First-principles data

Task: estimate the r2SCAN molecular dynamics result for one impact of a neutral 15 eV He atom on clean (100) surface of tungsten (incident along the normal, on a line that passes 0.19 Å from W 1.5 Å below the top and 0.21 Å from W 4.7 Å below the top, slab at 0 K, depths below the host's highest atom, negative above it) (remark: one trajectory, not a mean).
Answer: kinetic energy of the projectile (at 14.7 fs) 0.98 eV, kinetic energy of the projectile (at 18.3 fs) 10.31 eV, kinetic energy of the projectile (at 23.8 fs) 13.02 eV, kinetic energy of the projectile (at 26.4 fs) 13.56 eV, kinetic energy of the projectile (at 28.9 fs) 13.77 eV and kinetic energy of the projectile (at 33.9 fs) 13.91 eV

Q: What does LAK on r2SCAN geometries give for an In atom (bonded to 6 O; 3.88 Å from the defect) at interstitial H (charge -1; as H on metal; nearest metals Zn at 1.7 Å, Zn at 1.7 Å, Zn at 2.7 Å, In at 2.9 Å and Zn at 3.0 Å) in a-InGaZnO (In:Ga:Zn = 1:1:2) (remark: such values missed their lab check, which had only other elements; a learned potential made the glass; usually not the lowest form at this charge)?
A: The quadrupole coupling C_Q of ¹¹⁵In is 229 MHz.

Task: estimate the B2GP-PLYP-D3(BJ)//ωB97X-D3(BJ) result for the gas-phase dissociative ionization e⁻ + MoEtCl → MoEt⁺ (rearranged) + Cl + 2 e⁻ (remark: not checked against measurements).
Answer: thermochemical threshold energy at 0 K 11.04 eV

Task: estimate the r2SCAN molecular dynamics result for one impact of a neutral 15 eV Ar atom on clean (0001) surface of ruthenium (incident along the normal, aimed at a point 0.1 Å from the middle of the widest gap between the top atoms, on a line that passes 1.46 Å from Ru at the top and 1.58 Å from Ru at the top, slab at 0 K, depths below the host's highest atom, negative above it) (remark: one trajectory, not a mean).
Answer: gain in potential energy (at 1.3 fs) -0.03 eV, gain in potential energy (at 8.9 fs) 0.00 eV, gain in potential energy (at 16.6 fs) 0.33 eV, gain in potential energy (at 24.4 fs) 1.68 eV, gain in potential energy (at 33.1 fs) 6.07 eV and gain in potential energy (at 39.9 fs) 10.75 eV

Q: What does ωB97X-D3(BJ) give for the vapor-phase conversion of AlF3 and BH3 into AlHF2 and BH2F by exchange of ligands?
A: The Al-H distance (new bond in the first product) is 1.56 Å, the Al-H Mayer bond order (new bond in the first product) is 0.97, the Hirshfeld charge on the Al in the first product is 0.72 e, the B-F distance (new bond in the second product) is 1.32 Å, the B-F Mayer bond order (new bond in the second product) is 1.21 and the Hirshfeld charge on the B in the second product is 0.26 e.

Q: What does HSE06 give for interstitial molecular O2 in amorphous indium gallium oxide (In:Ga = 3:1) (at a site beside a void where it rests at charge 0 as a triplet O2 molecule, with O bonded to no metal, and O bonded to no metal) (remark: a learned potential made the glass; not checked against measurements, and a related check on crystals missed; one site in one model)?
A: The transition level below conduction band (0/-2) is 0.34 eV, the transition level below conduction band (0/-1) is 0.39 eV and the transition level below conduction band (-1/-2) is 0.29 eV.

Q: What does B2GP-PLYP-D3(BJ)//ωB97X-D3(BJ) give for the gas-phase dissociative electron attachment e⁻ + Te(SiMe3)Cl → Te(SiMe3) + Cl⁻ (remark: not checked against measurements)?
A: The thermochemical threshold energy at 0 K is -0.96 eV.

Q: What does ωB97M-V/SMD//B3LYP-D4 give for P–O scission by HF(aq) in PO(OH)2-OSi(OH)3 (PSG cluster model) (3 further explicit waters, etchant at 1 mol/L, an alternative to the lowest path found, associative path) (remark: this method missed its lab check)?
A: The Gibbs energy barrier at 25 °C (largest rise from the reactants or any minimum reached first) is 110.9 kJ/mol.

Task: estimate the r2SCAN+rVV10 result for Si(110) bearing one H per top Si atom, following adsorption of 4.8 HCl per nm² (1.25 nm² cell) (remark: a rebuilt layer, which a real surface needn't reach; from a provisional projection).
Answer: mean Cl-Si ICOHP (added Cl bonded to 1 Si) -7.16 eV and mean Cl-Si bond order ICOBI (added Cl bonded to 1 Si) 0.89

Q: What does ωB97M-V/SMD//B3LYP-D4 give for the H3O⁺-assisted aqueous reaction of HF with the low-k SiOCH model cluster Si(CH3)2(OH)-OH that breaks the Si–O bond (3 further explicit waters, etchant at 1 mol/L, its parts already together, direct path with no adduct) (remark: this method missed its lab check)?
A: The electronic energy of the reactant complex relative to the separated reactants is -46.1 kJ/mol, the electronic energy of the transition state relative to the separated reactants (Si-F forms, Si-O breaks and 3 H transfers) is -5.3 kJ/mol and the electronic energy of the product complex relative to the separated reactants is -77.2 kJ/mol.

Task: estimate the HISS result for the H interstitial at Si3N4/polar GaN interfaces (0.0 Å into the amorphous Si3N4 from interface 2, the N face, (000-1), of GaN against Si3N4, bonded to 1 N at charge +1, bonded to 1 N at charge -1) (remark: one site in one model; the defect moves or rebonds away from this site; the H stays a proton, with its electrons on the stack's own atoms; the same calculation in HSE06 missed its lab check).
Answer: effective correlation energy U (charge 0) -2.59 eV

Q: What does r2SCAN+rVV10 give for wurtzite Al0.75Sc0.25N with Si on 4.17% of the cation sites and C on 4.17% of the anion sites (stress-free, one quasi-random Al34Sc12Si2C2N46 cell)?
A: The mean Bader charge of Al is 2.49 e, the mean Bader charge of Sc is 1.89 e, the mean Bader charge of Si is 3.05 e, the mean Bader charge of N is -2.33 e and the mean Bader charge of C is -3.02 e.

Q: What does optB88-vdW//r2SCAN+rVV10 give for the reaction O-H* + Hf(NMe2)4 → O-Hf(NMe2)3* + HNMe2 (Hf(NMe2)4 = tetrakis(dimethylamido)hafnium) at a full inhibitor layer of (diethylamino)trimethylsilane (bound by SiMe3(NEt2) + H* → SiC3H9* + C4H11N; 2.5 per nm²), less one molecule per cell, on amorphous HfO2 with 6.7 OH per nm² (1.19 nm² cell) (remark: not checked against measurements; from a constrained structure, not a true saddle; one patch of a glass that a learned potential made; the top may be a constrained point on the way into the layer)?
A: The transition-state energy (relative to the separated reactants) is -1.02 eV and the shift of the transition-state energy by the inhibitor (inhibited less uninhibited surface, each at its best site) is 0.99 eV.

Task: estimate the RPBE//r2SCAN+rVV10 result for the reaction C3H9Si* + H2O → C3H10OSi + H* at a full inhibitor layer of (dimethylamino)trimethylsilane (bound by SiMe3(NMe2) → SiC3H9* + C2H6N*; 1.3 per nm²) on bare C54-TiSi2(001) (1.57 nm² cell) (remark: r2SCAN+rVV10 missed its lab check on layers' densities and losses; a higher saddle may lie on the way; the slab has a lower form).
Answer: activation barrier (from the adsorbed state) 0.60 eV and transition-state energy (relative to the separated reactants) 0.52 eV

Task: estimate the r²SCAN result for the (Ti_{Si}–V_{N}) defect complex in beta-silicon nitride (charge +1, on the N site with 3 Si at 1.73 Å, atom: N with 2 Si at 1.72 to 1.73 Å and 1 Ti at 1.87 Å, 1.9 Å from the defect) (remark: the vacancy's electrons may be shared out unevenly).
Answer: Bader charge of N (ground state) -2.00 e and change in the Bader charge of N (from the perfect crystal) 0.31 e

Task: estimate the scalar-relativistic Hartree-Fock result for a pair of neutral Pd and Ta atoms in vacuum (lowest electronic state found, head-on collision, by centre-of-mass energy) (remark: not checked against measurements; lacks spin-orbit coupling, which matters here).
Answer: distance of closest approach (at 1 eV) 2.048 Å, distance of closest approach (at 3 eV) 1.888 Å, distance of closest approach (at 10 eV) 1.648 Å, distance of closest approach (at 30 eV) 1.426 Å and distance of closest approach (at 100 eV) 1.175 Å

Task: estimate the r2SCAN+rVV10 result for polar orthorhombic (Pca21) Hf0.5Zr0.5O2 with Al on 6.25% of the cation sites and compensating vacancies on 1.56% of the O sites ((001) film at -3% biaxial strain, one quasi-random Hf15Zr15Al2O63 cell, uniform polarization reversal with oxygen crossing the cation planes, through Pbcm).
Answer: mean travel of the anions relative to the cations 0.732 Å and effective charge of an anion over its travel -1.94 e

Q: What does RPBE on r2SCAN+rVV10 geometries give for a shorted metal-ferroelectric-metal structure of Pca2_1 Hf0.5Zr0.5O2(111) with Ru(0001) as top and bottom electrodes (6 cation planes thick, ordered alloy, hcp Ru strained to fit the film, abrupt single-domain model, polarization counted from cubic fluorite, with 1/2 O added for each outermost cation at its top interface, at the bottom electrode) (remark: the same calculation in r2SCAN+rVV10 missed its lab check; includes any change in the interface's bonding)?
A: The change in the electron barrier on polarization switching (pointing away from the electrode minus toward it) is -0.15 eV.

Task: estimate the HSE06-D3(BJ)//r2SCAN+rVV10 result for HfCl4 adsorbed on a full inhibitor layer of ethanol (bound by EtOH + OH* → C2H5O* + H2O; 4.5 per nm²), less one molecule per cell, on hydroxylated m-ZrO2(-111), bridging OH coverage 4.5 nm⁻² (1.33 nm² cell) (remark: not checked against measurements; includes a rearrangement of the surface).
Answer: molecular adsorption energy (negative if bound) -3.21 eV

Task: estimate the LC-ωPBE-D3(BJ)/SMD//B3LYP-D4 result for the oxidation of the Ge–Ge bond in the germanium cluster model GeH2F–GeH3 by peracetic acid in aqueous solution (3 further explicit waters, etchant at 1 mol/L, multistep oxidation) (remark: this method missed its lab check).
Answer: Gibbs energy of the reactant complex relative to the separated reactants (25 °C) 22.9 kJ/mol, Gibbs energy of the intermediate relative to the separated reactants (adduct, 25 °C) 56.8 kJ/mol, Gibbs energy of the second transition state relative to the separated reactants (Ge-O forms, Ge-Ge breaks, O-O breaks and 2 H transfers, 25 °C) 147.5 kJ/mol and Gibbs energy of the product complex relative to the separated reactants (25 °C) -356.9 kJ/mol

Task: estimate the RPBE on r2SCAN geometries result for Co_{P} in molybdenum phosphide in P-6m2, #187.
Answer: magnetic moment of Co 1.10 μB

Task: estimate the rev-vdW-DF2 result for BH3 adsorbed on Mo(110) precovered with 1.7 (CH3)3CN per nm² (1.75 nm² cell) (remark: this method missed its lab check on clean surfaces; the clean surface's cell may differ in width).
Answer: change in adsorption energy from the clean surface (positive if weaker) -0.05 eV

Task: estimate the HSE06 on r2SCAN+rVV10 geometries result for Ca/Ti co-doped rocksalt AlN with 4.17% Ca and 4.17% Ti on the cation sites (stress-free, one quasi-random Al44Ca2Ti2N48 cell) (remark: this method missed its lab check).
Answer: calculated band gap (counting any defect levels) 2.87 eV

Q: What does r2SCAN+rVV10 give for normal Hf-O bond near the interface of a-HfO2 on a-In3GaZn2O8 (0.8 Å into the amorphous HfO2 from interface 1, total charge 0, reaction: Hf-O + H2 → Hf-H + H-O) (remark: one path at one site in one model; not checked against measurements)?
A: The forward barrier is 0.54 eV, the reverse barrier is 0.44 eV and the reaction energy (final less initial state) is 0.10 eV.